Crystal	Space group	System	Theory	Remark	Result
a free-standing (101) film of 6 cation layers cut from tetragonal (P42/nmc) HfO2	-	indexed on a 3.6 × 3.6 × 5.2 Å cell, bare, doped with 1 Nb for Hf and 1 N for O per 45 Å² cell, dopants in the outermost cation layer	PBEsol on r²SCAN+rVV10 geometries	the same calculation in r2SCAN+rVV10 missed its lab check; the doped film is only metastable; the doped film is only metastable with the dopants in the middle	segregation energy from the film's middle (negative if favorable) -0.311 eV per Nb
In-Ga-Zn oxide (amorphous, 5:1:3 metal atomic ratio)	-	O atom (neighbours Zn at 1.98 Å (which has 4 O), In at 2.08 Å (5 O), In at 2.12 Å (5 O)), undefected host, quenched structure no. 4	LAK ΔSCF on r²SCAN geometries	not checked against measurements; a learned potential made the glass	O 1s binding energy relative to the average for oxygen in the defect-free film -0.66 eV
single Ti adatom on bare W-terminated WC(0001)	-	before reaction with the surface	RPBE	the same calculation in r2SCAN+rVV10 missed its lab check	binding energy relative to the free atom (positive = bound) 4.28 eV
gaseous triethylantimony (SbEt3)	-	C atom (bonded to 2 H, C and Sb; one of 3 alike), isolated gas-phase molecule	r²SCAN ΔSCF on r²SCAN+rVV10 geometries	its lab check passed, but lacked some of these elements	C 1s BE (vs. E_vac, one-point calibration to experiment) 289.68 eV; shift in C 1s core ionisation energy relative to carbon attached to 4 H in CH4 gas -1.16 eV; C 1s binding-energy shift excluding final-state relaxation, relative to C coordinated to 4 H in gaseous CH4 0.46 eV; core-hole screening part of the C 1s CLS relative to C coordinated to 4 H in an isolated CH4 molecule -1.62 eV
H-terminated Si(001)-(2×1) with rebonded SB steps	-	reaction GeH2(g) + H* → GeH3* (insertion in a surface bond) at a surface Si atom that is rebonded to a step, 4.73 nm² supercell	r²SCAN+rVV10	-	zero-point energy correction to the activation energy from the adsorbed state -0.03 eV; ZPE contribution to the saddle-point energy relative to the separated reactants 0.06 eV; zero-point vibrational energy (ZPVE) correction to the adsorption energy of the reactant before it reacts 0.09 eV; zero-point energy correction to the reaction energy from the separated reactants to the product 0.13 eV
Gd,Ga-codoped polar orthorhombic (Pca2_1) Hf0.5Zr0.5O2 with Gd on 3.12% and Ga on 3.12% of the cation sites and compensating vacancies on 1.56% of the O sites	-	fully relaxed Hf15Zr15GdGaO63 supercell, one special quasi-random structure	HSE06	-	average low-frequency dielectric constant at constant strain 23.6; ε_11^S (static, a = long axis) 20.0; constant-strain static dielectric constant, b-axis component 24.6; static relative permittivity ε_r along the polar c-axis at constant strain 26.1
methylated a-SiO2 representing SiOCH, with surface densities of 2.8 nm⁻² for Si-CH3 and 1.4 nm⁻² for OH	-	reaction Mo(MeCp)(CO)2(NO) → Mo(MeCp)(CO)(NO)* + CO (Mo(MeCp)(CO)2(NO) = dicarbonyl(methylcyclopentadienyl)(nitrosyl)molybdenum), surface cell area 1.45 nm²	optB88-vdW//r²SCAN+rVV10	not checked against measurements; one patch of a glass that a learned potential made; the slab may have a lower form	reaction energy from the separated reactants to the separated products 1.05 eV
HfO2/SiO2 on Si(001)	-	Si atom (bonded to 1 H at 1.55 Å, 2 O at 1.71 to 1.73 Å and 2 Si at 2.36 to 2.43 Å; bonded to the added H; 0.3 Å into the Si from the Si/SiO2 interface at the channel's upper face) at interstitial H (charge -1; 0.4 Å into the Si from the Si/SiO2 interface at the channel's upper face) in a stack	r²SCAN ΔSCF on HSE06 geometries	atoms' shifts narrowly missed their lab check; one small model of the interface; the frozen core made Si's shifts 12% too large in test molecules	ΔBE(Si 2p) vs. the interior mean of defect-free Si 0.91 eV
gas-phase reaction Ni(dmap)2 + H → Ni(CH3N(CH2)CH2CH(CH3)O)(dmap) + H2	-	dmap: 1-dimethylamino-2-propoxide	transition-state theory with Eckart tunneling on ωB97M-V//ωB97X-D3(BJ)	not checked against measurements; spin-contaminated	log₁₀[k_∞(100 °C)/(cm³ molec⁻¹ s⁻¹)] -14.7; log₁₀[k_∞(200 °C)/(cm³ molec⁻¹ s⁻¹)] -13.9; log₁₀[k_∞(300 °C)/(cm³ molec⁻¹ s⁻¹)] -13.3; log₁₀[k_∞(400 °C)/(cm³ molec⁻¹ s⁻¹)] -12.8
thermal atomic layer deposition of molybdenum on Mo(110) from Mo(ethylbenzene)2 with O3 as the co-reactant	-	doses: 10 Pa for 2 s then 100 Pa for 10 s, with 5 s purges, PhEt: ethylbenzene	a mean-field microkinetic model on r²SCAN+rVV10//rev-vdW-DF2 (worse than guessing on published processes)	this model missed its lab check; the model has no sink for the precursor's carbon, so any that stays limits growth; saturation is unsure, as dense layers rebuild the surface; no growth of Mo, with solid MoO2 favoured; that may be false, as this functional puts deposition too far uphill; the lack of growth may be false, as a ligand can't leave in the model	net number of Mo atoms deposited per unit area per cycle at 200 °C 0.00 atoms/nm²; net number of Mo atoms deposited per unit area per cycle at 300 °C 0.00 atoms/nm²
(0001)-oriented α-Al2O3 with its surface hydroxylated to 15.3 bridging OH per nm²	-	C atom (in C4H12NSi; bonded to 3 H and N; one of 2 alike) of the adsorbed product of the step O-H* + SiMe2(NMe2)2 → O-SiMe2(NMe2)* + HNMe2, adsorbed at an areal density of 0.73/nm²	PBEsol ΔSCF on r²SCAN+rVV10 geometries	its lab check passed, but had no case like this; the product may have lower forms	C 1s core-electron binding energy (CEBE) from the adsorbate-free substrate's vacuum level on a scale anchored to one measured line 290.11 eV
ZnInGaO4	R3m	Co on Ga's site, ordered model, neutral, 2 unpaired electrons, 1e20 defects/cm³, averaged over directions	PBEsol (partly with r²SCAN force constants) + T-matrix and Boltzmann transport	the same calculation in r2SCAN missed its lab check; leaves out scattering by the defect's spin or reorientation; the real, disordered material conducts heat much less well	phonon thermal conductivity at 300 K with the defect's mass mismatch but unchanged force constants 23.2 W/(m·K); lattice thermal conductivity κ_L at 300 K including only the force-constant perturbation of the defect 22.8 W/(m·K)
SiO2/Si0.75Ge0.25(001) strained to Si	-	Si atom (bonded to 3 Si at 2.36 to 2.38 Å and 1 Ge at 2.38 Å; 2.6 Å from the defect's centre; 3.2 Å into the Si0.75Ge0.25 from the interface) at interstitial H (charge -1; 3.4 Å into the Si0.75Ge0.25 from the interface) in a stack	HSE06 ΔSCF	atoms' shifts narrowly missed their lab check; one small model of the interface; the alloy is an ordered stand-in; the frozen core made Si's shifts 12% too large in test molecules	Si 2p BE shift (reference: mean line position inside defect-free Si0.75Ge0.25) -0.39 eV
CaZn5	P6/mmm	r²SCAN geometry	PBEsol	-	ballistic conductance per unit area across the (0001) plane 0.586 ×10¹⁵ S/m²; ballistic conductance per unit area across the (10-10) plane 0.573 ×10¹⁵ S/m²; ballistic conductance per unit area across the (11-20) plane 0.602 ×10¹⁵ S/m²; ballistic conductance per unit area across the (10-11) plane 0.669 ×10¹⁵ S/m²
bare Cu(110) slab	-	tetrakis(dimethylamido)hafnium adsorbed on a full inhibitor layer of butanethiol (bound by BuSH → C4H9S* + ½ H2; 5.6 per nm²), 1.08 nm² surface unit cell, gas-phase pressure of 10 Pa	transition-state theory on optB88-vdW//r²SCAN+rVV10	not checked against measurements; with estimated vibrations	log10 θ_mol,eq (fractional, non-reactive) at 250 °C -8.6
the reaction Ni(tmeda)Cl2* → Ni(tmeda)Cl* + Cl* on Al/Ni-terminated NiAl(110)	-	tmeda: tetramethylethylenediamine	harmonic transition-state theory on rev-vdW-DF2	this method missed its lab check on barriers; further bonds break past the saddle	log10 k_fwd (s⁻¹) at 200 °C 10.5; log10 k_fwd (s⁻¹) at 300 °C 10.9; log10 k_fwd (s⁻¹) at 400 °C 11.2; log10 of the reverse rate constant in s⁻¹ at 300 °C, per site at unit coverages 2.8; log10 of the probability of reaction per surface impingement from the gas at 300 °C 0.0